{"compound": "Al2 B1 Ga1 P4", "space_group": "#38", "method": "GGA-PBEsol", "calculated band gap Eg [eV]": 0.8}